DFT results

* Y2MgCa (P4/mmm): MACE-MPA-0 (machine-learned potential) lowest ω_opt(Γ) (< 0 if imaginary) 94.02 cm-1
* Ag3Co4Ir (P3m1), (11-20)-oriented surface, 4.0 Å thin film: r2SCAN+rVV10 calculated energy gap 0.00 eV